Simulation summary

crystal	space group	functional	result
Mo2Nb	P4/nmm, No. 129	PBEsol	elastic constant C33 405.9 GPa; elastic constant C44 80.09 GPa; Drude plasma energy (mean over directions) 7.252 eV; Drude plasma energy (in the basal plane) 7.525 eV; Drude plasma energy (along c) 6.671 eV; resistivity times mean free path, ρλ (mean over directions) 7.579 10⁻¹⁶ Ω m²
VTa2W3	P4/mmm	PBEsol	elastic constant C33 391.4 GPa; elastic constant C44 57.70 GPa; Drude plasma energy (mean over directions) 7.666 eV; Drude plasma energy (in the basal plane) 7.899 eV; Drude plasma energy (along c) 7.176 eV; resistivity times mean free path, ρλ (mean over directions) 6.380 10⁻¹⁶ Ω m²
AlPd2LaMg	I-4m2, No. 119	PBEsol	elastic constant C33 123.2 GPa; elastic constant C44 22.87 GPa; Drude plasma energy (mean over directions) 4.721 eV; Drude plasma energy (in the basal plane) 5.084 eV; Drude plasma energy (along c) 3.896 eV; resistivity times mean free path, ρλ (mean over directions) 12.74 10⁻¹⁶ Ω m²
AlRuNb6C4	P-6m2, No. 187	PBEsol	elastic constant C33 402.1 GPa; elastic constant C44 55.21 GPa; Poisson's ratio (Hill average) 0.321; longitudinal speed of sound in a polycrystal 6.814 km/s; transverse speed of sound in a polycrystal 3.502 km/s; elastic Debye temperature 496.7 K
GaBaSb	P3m1, No. 156	r2SCAN	elastic constant C33 53.98 GPa; elastic constant C44 31.46 GPa; Poisson's ratio (Hill average) 0.261; longitudinal speed of sound in a polycrystal 3.446 km/s; transverse speed of sound in a polycrystal 1.961 km/s; elastic Debye temperature 203.5 K
sodium hexafluorohafnate	P-62m, No. 189	PBEsol	elastic constant C33 157.4 GPa; elastic constant C44 23.92 GPa; Poisson's ratio (Hill average) 0.301; longitudinal speed of sound in a polycrystal 4.329 km/s; transverse speed of sound in a polycrystal 2.311 km/s; elastic Debye temperature 343.1 K
Ta2WV2	R-3m, No. 166	PBEsol	elastic constant C33 298.4 GPa; elastic constant C44 65.45 GPa; Drude plasma energy (mean over directions) 7.123 eV; Drude plasma energy (in the basal plane) 7.141 eV; Drude plasma energy (along c) 7.086 eV; resistivity times mean free path, ρλ (mean over directions) 4.947 10⁻¹⁶ Ω m²
SrThF6	R-3	PBEsol	elastic constant C33 52.47 GPa; elastic constant C44 40.01 GPa; Poisson's ratio (Hill average) 0.340; longitudinal speed of sound in a polycrystal 4.341 km/s; transverse speed of sound in a polycrystal 2.140 km/s; elastic Debye temperature 245.2 K
Sr5Bi2O2	P4/mmm	PBEsol	elastic constant C33 85.92 GPa; elastic constant C44 26.08 GPa; Poisson's ratio (Hill average) 0.262; longitudinal speed of sound in a polycrystal 3.717 km/s; transverse speed of sound in a polycrystal 2.111 km/s; elastic Debye temperature 229.8 K
Rh3Ca2As	R-3m, No. 166	PBEsol	elastic constant C33 228.7 GPa; elastic constant C44 35.72 GPa; Poisson's ratio (Hill average) 0.321; longitudinal speed of sound in a polycrystal 5.182 km/s; transverse speed of sound in a polycrystal 2.661 km/s; elastic Debye temperature 344.1 K
YAg2Ga2	I4/mmm	PBEsol	elastic constant C33 134.8 GPa; elastic constant C44 37.77 GPa; Poisson's ratio (Hill average) 0.361; longitudinal speed of sound in a polycrystal 4.155 km/s; transverse speed of sound in a polycrystal 1.938 km/s; elastic Debye temperature 243.3 K
BiCdCsCl6	P312, No. 149	HSE06	elastic constant C33 12.69 GPa; elastic constant C44 4.94 GPa; Poisson's ratio (Hill average) 0.336; longitudinal speed of sound in a polycrystal 2.414 km/s; transverse speed of sound in a polycrystal 1.201 km/s; elastic Debye temperature 120.5 K
NbRuMo4	P3m1	PBEsol	elastic constant C33 386.0 GPa; elastic constant C44 123.0 GPa; Drude plasma energy (mean over directions) 4.688 eV; Drude plasma energy (in the basal plane) 4.469 eV; Drude plasma energy (along c) 5.099 eV; resistivity times mean free path, ρλ (mean over directions) 10.12 10⁻¹⁶ Ω m²
RhK2O2F	P-3m1, No. 164	SOGGA11	elastic constant C33 110.7 GPa; elastic constant C44 23.49 GPa; Poisson's ratio (Hill average) 0.242; longitudinal speed of sound in a polycrystal 5.130 km/s; transverse speed of sound in a polycrystal 2.993 km/s; elastic Debye temperature 395.5 K
Ti3S2Se3Te	P3m1, No. 156	r2SCAN+rVV10	elastic constant C33 41.26 GPa; elastic constant C44 13.05 GPa; Poisson's ratio (Hill average) 0.225
Cu5SbTe2	I4/mmm, No. 139	r2SCAN+rVV10	elastic constant C33 48.37 GPa; elastic constant C44 22.71 GPa; Poisson's ratio (Hill average) 0.295
Au2Pd3Sr	P6/mmm, No. 191	PBEsol	elastic constant C33 254.0 GPa; elastic constant C44 49.04 GPa; Drude plasma energy (mean over directions) 4.197 eV; Drude plasma energy (in the basal plane) 3.586 eV; Drude plasma energy (along c) 5.209 eV; resistivity times mean free path, ρλ (mean over directions) 15.17 10⁻¹⁶ Ω m²
Cu3BiSe4	I-42m	PBEsol	elastic constant C33 81.77 GPa; elastic constant C44 21.73 GPa; Poisson's ratio (Hill average) 0.387; longitudinal speed of sound in a polycrystal 3.714 km/s; transverse speed of sound in a polycrystal 1.594 km/s; elastic Debye temperature 189.2 K
IrTiCa	P4/nmm, No. 129	PBEsol	elastic constant C33 71.62 GPa; elastic constant C44 16.60 GPa; Drude plasma energy (mean over directions) 2.992 eV; Drude plasma energy (in the basal plane) 3.435 eV; Drude plasma energy (along c) 1.801 eV; resistivity times mean free path, ρλ (mean over directions) 14.57 10⁻¹⁶ Ω m²
ZnGaNi2	P6_3/mmc, No. 194	PBEsol	elastic constant C33 266.9 GPa; elastic constant C44 35.19 GPa; Poisson's ratio (Hill average) 0.334; longitudinal speed of sound in a polycrystal 5.189 km/s; transverse speed of sound in a polycrystal 2.593 km/s; elastic Debye temperature 372.4 K
GaBa2	I4/mcm, No. 140	PBEsol	elastic constant C33 37.79 GPa; elastic constant C44 7.01 GPa; Drude plasma energy (mean over directions) 2.642 eV; Drude plasma energy (in the basal plane) 2.469 eV; Drude plasma energy (along c) 2.957 eV; resistivity times mean free path, ρλ (mean over directions) 26.38 10⁻¹⁶ Ω m²
NbTi2Zr3N6	P3m1, No. 156	PBEsol	elastic constant C33 460.0 GPa; elastic constant C44 211.8 GPa; Poisson's ratio (Hill average) 0.254; longitudinal speed of sound in a polycrystal 8.495 km/s; transverse speed of sound in a polycrystal 4.877 km/s; elastic Debye temperature 731.0 K
LaBa	P-6m2, No. 187	PBEsol	elastic constant C33 33.58 GPa; elastic constant C44 6.79 GPa; Drude plasma energy (mean over directions) 3.584 eV; Drude plasma energy (in the basal plane) 3.536 eV; Drude plasma energy (along c) 3.679 eV; resistivity times mean free path, ρλ (mean over directions) 12.55 10⁻¹⁶ Ω m²
InSrBa2N	P4/mmm, No. 123	PBEsol	elastic constant C33 68.76 GPa; elastic constant C44 23.49 GPa; Drude plasma energy (mean over directions) 3.231 eV; Drude plasma energy (in the basal plane) 3.080 eV; Drude plasma energy (along c) 3.512 eV; resistivity times mean free path, ρλ (mean over directions) 16.43 10⁻¹⁶ Ω m²
Hf4AsGaN2	P-6m2, No. 187	PBEsol	elastic constant C33 305.0 GPa; elastic constant C44 140.2 GPa; Poisson's ratio (Hill average) 0.246; longitudinal speed of sound in a polycrystal 5.121 km/s; transverse speed of sound in a polycrystal 2.971 km/s; elastic Debye temperature 397.6 K
NbZrCSi	P-3m1, No. 164	PBEsol	elastic constant C33 310.5 GPa; elastic constant C44 161.0 GPa; Poisson's ratio (Hill average) 0.255; longitudinal speed of sound in a polycrystal 7.271 km/s; transverse speed of sound in a polycrystal 4.173 km/s; elastic Debye temperature 563.6 K
FeTaCSe2	P3m1	rVV10	elastic constant C33 63.22 GPa; elastic constant C44 13.88 GPa; Poisson's ratio (Hill average) 0.273
AlPdCaSi2	I-4m2, No. 119	PBEsol	elastic constant C33 214.9 GPa; elastic constant C44 64.20 GPa; Drude plasma energy (mean over directions) 4.451 eV; Drude plasma energy (in the basal plane) 4.725 eV; Drude plasma energy (along c) 3.846 eV; resistivity times mean free path, ρλ (mean over directions) 19.70 10⁻¹⁶ Ω m²
Al3PdZr3Si2	P-62m, No. 189	HSE06	elastic constant C33 214.7 GPa; elastic constant C44 99.20 GPa; Poisson's ratio (Hill average) 0.314; longitudinal speed of sound in a polycrystal 6.279 km/s; transverse speed of sound in a polycrystal 3.273 km/s; elastic Debye temperature 425.2 K
NaInO2	R-3m	PBEsol	elastic constant C33 144.6 GPa; elastic constant C44 43.59 GPa; Poisson's ratio (Hill average) 0.253; longitudinal speed of sound in a polycrystal 5.584 km/s; transverse speed of sound in a polycrystal 3.210 km/s; elastic Debye temperature 457.9 K
SrLa2Hg3	P4/mmm	HSE06	elastic constant C33 69.60 GPa; elastic constant C44 23.34 GPa; Poisson's ratio (Hill average) 0.287; longitudinal speed of sound in a polycrystal 2.857 km/s; transverse speed of sound in a polycrystal 1.562 km/s; elastic Debye temperature 165.5 K
Rb4OBrI	I4mm	PBEsol	elastic constant C33 26.69 GPa; elastic constant C44 3.35 GPa; Poisson's ratio (Hill average) 0.297; longitudinal speed of sound in a polycrystal 2.476 km/s; transverse speed of sound in a polycrystal 1.331 km/s; elastic Debye temperature 132.4 K